Computed values

With PBEsol, we obtain for a magnesium interstitial defect in β-trisilicon tetranitride (in the lowest form on its migration path) (remark: not checked against measurements) a relaxation volume (charge state +2, electron reservoir at the VBM) of 2.3 Å³ and a defect relaxation volume in charge state +2 at EF = E_CBM of 6.5 Å³.
Calculations on the activated complex of the gas-phase reaction in which SiH₄ silylates MoO₂I₂ to yield MoO₂(SiH₃)I and HI (singlet path) with ωB97X-D3(BJ) yield a length of the forming H–I bond of 1.70 Å and a Mayer bond order of the forming H-I bond of 0.67.
Calculations on an isolated 1.74 nm thick (110) slab of metallic silver (space group Fm3̄m) (12 atomic layers) with PBEsol on rescaled r2SCAN geometries yield a Fermi-level DOS per atom of 0.289 states/(eV atom).
With r2SCAN, we obtain for interstitial O in amorphous InGaZnO4 (cooled at 3 K/ps) (at a site where it rests at charge 0 as a peroxide ion, with O bonded to In at 2.19 Å, In at 2.22 Å, Zn at 2.26 Å, and O bonded to Ga at 2.10 Å, Zn at 2.11 Å) (remark: a learned potential made the glass; not checked against measurements, and a related check on crystals missed; one site in one model) a (0/-2) CTL above the VBM of 0.73 eV.
With harmonic transition-state theory on r2SCAN+rVV10//rev-vdW-DF2, we obtain for cleavage of iodine from surface-bound SiI₂N(CH₃)₂, with SiIN(CH₃)₂ and I both staying adsorbed, on tetragonal MoSi₂(112) terminated by silicon (remark: the same calculation in rev-vdW-DF2 missed its lab check on barriers; the saddle has no imaginary mode on a rigid slab) a log10 kf(200 °C) in s⁻¹ of 11.9, a log10 kf(300 °C) in s⁻¹ of 12.0, a log10 kf(400 °C) in s⁻¹ of 12.1 and a base-10 logarithm of the per-site reverse rate constant in s⁻¹ at 300 °C and unit coverages of 8.9.
With HSE06 on r2SCAN geometries, we obtain for an O atom (bonded to 1 In and 2 Ga; 2.75 Å from the defect) at an O vacancy (charge 0; the missing O was bonded to 3 In; nearest metals In at 1.8 Å, In at 2.0 Å, In at 2.0 Å, Ga at 3.2 Å and In at 3.6 Å) in non-crystalline In-Ga oxide of metal composition In:Ga = 1:1 (remark: such values missed their lab check; a learned potential made the glass) a ¹⁷O quadrupole coupling constant (C_Q) of 6.56 MHz.
Calculations on incoming C atom adsorbed on Ru(0001) with 11.8 F per nm² already on the surface (1.02 nm² cell) with optB88-vdW//rev-vdW-DF2 (remark: the same calculation in rev-vdW-DF2 missed its lab check on clean surfaces) yield a reaction energy of formation from gaseous CH₄ and gaseous H₂ of 2.64 eV and a change in E_ads with respect to the pristine surface (positive = less strongly bound) of 1.49 eV.
With BEEF-vdW on rev-vdW-DF2 geometries, we obtain for an ordered monolayer of the sulfonic acid C18H38O3S (R-SO3H → RSO3* + H*, R = octadecyl, H* on a surface anion) on bare (1̄11) surface of the monoclinic polymorph of HfO₂ (4.58 molecules per nm², 2 per cell) (remark: this kind of calculation missed its lab check; such changes were mostly too negative) a work function shift relative to the uncoated surface, from the vacuum potential step in the absence of band bending of -0.56 eV.
With ωB97M-V without VV10//ωB97X-D3(BJ), we obtain for gaseous OPh (name: phenoxyl radical) a permanent dipole moment (PDM) of 3.96 D.
With r2SCAN+rVV10, we obtain for the reaction GeH4(g) → GeH3* + H* (dissociative adsorption) at two top atoms that surface each other across a trough (bare Si and bare Si) on H-covered Si(110) surface, apart from the reacting sites (1.25 nm² cell) (remark: the saddle may be that of another motion) a zero-point vibrational contribution to the activation energy out of the adsorbed precursor state of -0.02 eV and a ΔE_ZPE of the TS with respect to the separated reactants of 0.01 eV.
With PBE0-D3(BJ), we obtain for gaseous [BeMe2]2 a dipole moment of the molecule, μ of 1.77 D, a HOMO level of -7.60 eV, a calculated frontier orbital energy gap of 7.16 eV, a zero-point energy (ZPE) of 385.9 kJ/mol, a standard molar entropy at 298 K of 406 J/(mol K) and a strongest infrared absorption peak, harmonic wavenumber of 922 cm^-1.
With transition-state theory on r2SCAN+rVV10, we obtain for the reaction C2H5S* + H2 → EtSH + H* at a full inhibitor layer of ethanethiol (bound by EtSH → C2H5S* + ½ H2; 5.9 per nm²) on bare Mo(110) (1.54 nm² cell, gas at 10 Pa) (remark: this method missed its lab check on layers' densities and losses; a higher saddle may lie on the way; an unconfirmed saddle; with estimated vibrations) a log10 of the reaction probability at 250 °C of -12.8.